First-principles data

We ran harmonic transition-state theory on optB88-vdW//rev-vdW-DF2 on the surface reaction CH3NCH2_ads → CH3N_ads + CH2_ads at the Ni/Si-terminated (111) surface of NiSi (remark: the same calculation in rev-vdW-DF2 missed its lab check on barriers) and found that its log10 of the forward rate constant in s⁻¹ (200 °C) is 3.1, its log10 of the forward rate constant in s⁻¹ (300 °C) is 5.0, its log10 of the forward rate constant in s⁻¹ (400 °C) is 6.4, its log10 of the backward rate constant in s⁻¹ (300 °C, per site at unit coverages) is 1.3 and its log10 of the reaction probability per collision from the gas (300 °C) is 0.0.

We ran r2SCAN+rVV10 on CoCp(CO)2 adsorbed on bare α-quartz SiO2(0001), closed by siloxane bridges (coverage 0.70 per nm², intact) and found that its deformation energy of the surface is 0.01 eV, its deformation energy of the adsorbate is 0.00 eV, its interaction energy of the deformed adsorbate and surface is -0.52 eV and its nonlocal dispersion term of the adsorption energy is -0.35 eV.

When an In atom (neighbours O at 2.05, 2.07, 2.08, 2.15 and 2.44 Å; nearest metal Zn at 3.00 Å; 4.94 Å from the defect) at an O vacancy (charge +1; the missing O was bonded to 1 In, 1 Ga and 1 Zn; nearest metals Ga at 1.7 Å, Zn at 1.9 Å, In at 2.3 Å, Ga at 2.8 Å and Ga at 3.3 Å) in low-density non-crystalline InGaZnO4 (mass density 5.53 g/cm³) is calculated with HSE06 on r2SCAN geometries (remark: a learned potential made the glass; this form is never the stable one in HSE06), the net s spin on the atom (in its PAW sphere) is 0.003 electrons, the net p spin on the atom (in its PAW sphere) is 0.004 electrons and the net d spin on the atom (in its PAW sphere) is 0.001 electrons.

When Er on Si's site in 4H-SiC (space group P63mc) (4H polytype, quasi-cubic (k) Si site, charge -1, no free-carrier scattering, 1e20 defects/cm³) is calculated with PBEsol (partly with r2SCAN force constants) + T-matrix and Boltzmann transport (remark: the same calculation in r2SCAN missed its lab check on dopants that give free carriers; from a small supercell, whose images affect the defect strongly), the mean phonon-defect scattering rate from the mass change alone (2 THz) is 3.2 ns⁻¹, the mean phonon-defect scattering rate from the mass change alone (3 THz) is 36 ns⁻¹, the mean phonon-defect scattering rate from the mass change alone (4 THz) is 500 ns⁻¹, the mean phonon-defect scattering rate from the mass change alone (6 THz) is 120 ns⁻¹, the mean phonon-defect scattering rate from the mass change alone (8 THz) is 60 ns⁻¹ and the mean phonon-defect scattering rate from the mass change alone (12 THz) is 67 ns⁻¹.

When gaseous MoCl4(OiPr) (name: tetrachloro(isopropoxo)molybdenum) is calculated with ωB97M-V//ωB97X-D3(BJ), the Mo 4d share of the extra electron's orbital in the relaxed anion is 66 %, the Cl 3p share of the extra electron's orbital in the relaxed anion is 22 %, the O 2p share of the extra electron's orbital in the relaxed anion is 6 %, the share of the extra electron's orbital in the relaxed anion that lies outside the free atoms' occupied shells is 4 % and the root-mean-square radius of the extra electron's orbital in the relaxed anion is 1.6 Å.

When a boron interstitial in Ge-I (in the lowest form on its migration path) is calculated with HSE (remark: a rival form or path lies close; the same calculation in r2SCAN missed its lab check), the lowest principal value of the elastic dipole (positive if it expands the crystal) (charge +1, Fermi level at the valence band top) is 1.7 eV, the middle principal value of the elastic dipole (positive if it expands the crystal) (charge +1, Fermi level at the valence band top) is 7.9 eV and the highest principal value of the elastic dipole (positive if it expands the crystal) (charge +1, Fermi level at the valence band top) is 15.1 eV.

We ran r²SCAN on migration of the Ga_Mg–V_Mg pair in rock-salt MgO (path: the lowest for long-range travel, charge -1) (remark: a rival form or path lies close; not checked against measurements) and found that its lowest principal value of the saddle's elastic dipole less the ground state's orientation average (positive if it expands the crystal) is -2.5 eV, its middle principal value of the saddle's elastic dipole less the ground state's orientation average (positive if it expands the crystal) is 0.2 eV and its highest principal value of the saddle's elastic dipole less the ground state's orientation average (positive if it expands the crystal) is 14.8 eV.

When COOH on Mo(110) with 10.7 preadsorbed O atoms per nm² (1.12 nm² cell) is calculated with r2SCAN+rVV10//rev-vdW-DF2 (remark: the same calculation in rev-vdW-DF2 missed its lab check on clean surfaces; the layer has a lower arrangement that the search missed), the formation energy (against H2O(g), CH4(g) and H2(g)) is 0.71 eV and the change in adsorption energy from the clean surface (positive if weaker) is 0.10 eV.

When an O atom (bonded to 2 In and 2 Zn; 2.94 Å from the defect) at interstitial H (charge -1; as a hydroxyl; nearest metals In at 2.4 Å, In at 2.5 Å, Ga at 2.9 Å, Ga at 2.9 Å and In at 3.1 Å) in amorphous oxide with a metal composition of In:Ga:Zn = 4:2:3 is calculated with HSE06 on r2SCAN geometries (remark: such values missed their lab check; a learned potential made the glass; it may ionize in a larger cell; metals trap two of the electrons, and in HSE06 such forms are almost never as stable as charge +1; includes a lasting rearrangement of the glass; the sign means little, as η is near 1), the quadrupole coupling C_Q of ¹⁷O is 1.79 MHz.

When an O atom (bonded to 4 In at 2.11 to 2.35 Å) (the higher in coupling of 2 such) in amorphous In-Ga-Zn oxide (In:Ga:Zn = 10:1:1) (defect-free, quenched sample 4) is calculated with LAK on r2SCAN geometries (remark: such values missed their lab check; a learned potential made the glass), the quadrupole coupling C_Q of ¹⁷O is 3.12 MHz.

We ran scalar-relativistic MP2 on an isolated pair of neutral Co and Bi atoms (lowest electronic state found, head-on collision, by centre-of-mass energy) (remark: not checked against measurements; lacks spin-orbit coupling, which matters here; far from CCSD(T), as second order isn't enough) and found that its distance of closest approach (at 10 eV) is 1.588 Å.

When the ionization equilibrium [MoO2F3(H2O)]⁻ ⇌ H⁺ + [MoO2F3(OH)]²⁻ in water is calculated with r2SCAN-D4/SMD//B3LYP-D4 with 12 explicit outer waters (remark: the same calculation in ωB97M-V/SMD missed its lab check; the method's mean absolute error on like measurements is 2.6 log units), the pKa at 25 °C is 5.1.

When the gas-phase reaction BMe2(OiPr) → BHMe2 + Me2CO is calculated with transition-state theory on r2SCAN-D4//PBE0-D3(BJ) (remark: not checked against measurements), the log10 of the high-pressure rate constant in s⁻¹ (200 °C) is -8.6, the log10 of the high-pressure rate constant in s⁻¹ (300 °C) is -4.7 and the log10 of the high-pressure rate constant in s⁻¹ (400 °C) is -2.0.

We ran r2SCAN ΔSCF on HSE06 geometries on an O atom (bonded to 2 Zr at 2.01 to 2.20 Å and 1 Hf at 2.11 Å; 3.0 Å from the defect's centre; 1.8 Å into the orthorhombic Hf0.5Zr0.5O2 from the interface) at an O vacancy (charge -1; spin moment 1 μB; 0.3 Å into the orthorhombic Hf0.5Zr0.5O2 from the interface) in a stack of orthorhombic Hf0.5Zr0.5O2(100) on amorphous SiO2 (remark: atoms' shifts narrowly missed their lab check; one small model of the interface; the alloy is an ordered stand-in; the mean of any spin-split line) and found that its core-level O 1s binding-energy shift (relative to the same atom without the defect) is -0.25 eV.

When the reactant complex of the gas-phase abstraction YCl3 + SiH3 → YCl2 + SiH3Cl (doublet) is calculated with ωB97X-D3(BJ), the Y-Cl distance (bond that the reaction breaks) is 2.47 Å, the Y-Cl Mayer bond order (bond that the reaction breaks) is 0.90, the Si-Cl distance (bond that the reaction forms) is 3.12 Å and the Si-Cl Mayer bond order (bond that the reaction forms) is 0.13.

When [Pb(C3H4N2)(OH)(H2O)2]⁺ in aqueous solution (seesaw, singlet, ligand bound by 1 ring N, protonated at ring N; ligand, in any protonation state: imidazole) is calculated with B3LYP-D4/C-PCM with no outer waters, the highest harmonic wavenumber is 3833 cm-1.

When the oxidation of the Si–H bond in the silicon cluster model Si(SiH3)(OH)2–H by HO2⁻ in aqueous solution (3 further explicit waters, etchant at 1 mol/L, multistep oxidation) is calculated with r2SCAN-D4/SMD//B3LYP-D4 (remark: this method missed its lab check), the Gibbs energy of the reactant complex relative to the separated reactants (25 °C) is -24.2 kJ/mol, the Gibbs energy of the first transition state relative to the separated reactants (Si-O forms, 25 °C) is 8.6 kJ/mol, the Gibbs energy of the intermediate relative to the separated reactants (adduct, 25 °C) is -14.0 kJ/mol, the Gibbs energy of the second transition state relative to the separated reactants (H-O forms, Si-H breaks, O-O breaks and H transfer, 25 °C) is -1.0 kJ/mol and the Gibbs energy of the product complex relative to the separated reactants (25 °C) is -465.1 kJ/mol.

We ran r2SCAN+rVV10 on a magnesium interstitial in 2H-MoS2 (space group P6_3/mmc, #194) and found that its distance from the Mg atom to its nearest neighbour, S (charge 0) is 2.46 Å.

We ran r²SCAN on ZnO (P63mc) with Se on 6.25% of the O sites (2.6×10²¹ cm⁻³) (periodic array of neutral dopants, at the undoped r2SCAN lattice, no spin-orbit coupling) (remark: not checked against measurements) and found that its band velocity relative to the undoped band's (corrected for the array's band folding, conduction band, at the level that one electron per dopant would reach) is 1.02, its spectral weight kept by the unfolded band (conduction band, at the level that one electron per dopant would reach) is 89 %, its share of the band on Se (conduction band, at the level that one electron per dopant would reach) is 3.0 % and its share of the band on the replaced atom before doping (conduction band, at the level that one electron per dopant would reach) is 3.7 %.

When InP (space group F-43m, #216) (in shear on (111) along [11-2], other stresses relaxed) is calculated with r²SCAN, the distance between the In-P neighbours that the load stretches most (at 0% shear strain) is 2.558 Å, the distance between the In-P neighbours that the load stretches most (at 1.4% shear strain) is 2.558 Å, the distance between the In-P neighbours that the load stretches most (at 3.5% shear strain) is 2.558 Å, the distance between the In-P neighbours that the load stretches most (at 7% shear strain) is 2.561 Å, the distance between the In-P neighbours that the load stretches most (at 10.5% shear strain) is 2.565 Å and the distance between the In-P neighbours that the load stretches most (at 14% shear strain) is 2.571 Å.

When solid C12H32N4Si (SMILES CC(C)N[Si](NC(C)C)(NC(C)C)NC(C)C) (molecular crystal, space group C2, 1 formula unit per primitive cell) is calculated with rev-vdW-DF2 (remark: this method missed its lab check on differences between like compounds), the change in zero-point energy on sublimation is -7.5 kJ/mol.

We ran CCSD(T)//ωB97X-D3(BJ) on the gas-phase dissociative ionization e⁻ + IrMeCl3 → IrCl3 + CH3⁺ + 2 e⁻ (remark: not checked against measurements) and found that its thermochemical threshold energy at 0 K is 12.07 eV.

When the gas-phase reaction iPr-dad → CH3CH(CH3)NCHCHNCHCH3 + CH3 (iPr-dad: 1,4-diisopropyl-1,4-diazabutadiene) is calculated with r2SCAN+rVV10//PBE0-D3(BJ), the reaction enthalpy at 298 K is 248.7 kJ/mol.

When the gas-phase reaction In(iBu)3 → InH(iBu)2 + Me2C=CH2 is calculated with r2SCAN-D4//PBE0-D3(BJ) (remark: not checked against measurements), the activation enthalpy at 298 K (one step) is 107.0 kJ/mol.